Computed values

- LiNbO₃ (C2/m, #12): DFT (PBEsol) (remark: doubtful: it includes the strain energy of another functional's geometry) formation energy -2.65 eV/atom [expt.: LiNbO3 (R3c): formation enthalpy -1338 kJ/mol]
- wurtzite ZnTe (P63mc), started as wurtzite: SevenNet-l3i5 (machine-learned potential) formation energy -0.48 eV/atom [expt.: ZnTe (zincblende, F-43m): formation enthalpy -120.5 kJ/mol (298 K)]
- ReSSe (P3̄m1, #164): DFT-LDA (remark: doubtful: it includes the strain energy of another functional's geometry) formation energy -0.31 eV/atom
- YCr₆Ga₄Al₂ (Immm, #71): DFT (PBE) formation energy -0.11 eV/atom
- MgHg2S2Se (P3m1): SevenNet-0 (machine-learned potential) formation energy -0.53 eV/atom
- Pd₂InSn (P4/mmm, #123): PET-OMat-S (machine-learned potential) formation energy -0.44 eV/atom
- Zr3Sn (Fm-3m): PW91 formation energy -0.21 eV/atom
- AlGa₃N₂Sb₂ (Cm, #8): rev-vdW-DF2 formation energy -0.09 eV/atom
- HgTe (F-43m): DFT (PBE) formation energy -0.20 eV/atom [expt.: formation enthalpy -33.9 kJ/mol (298 K)]
- Hg8S7Se (P3m1): PET-OMat-S (machine-learned potential) formation energy -0.13 eV/atom
- CoNiCu₂ (P3m1, #156): DFT (PBEsol) formation energy 0.03 eV/atom
- Sm2Mn5Si8 (P-3m1): DFT (PBE) formation energy -0.39 eV/atom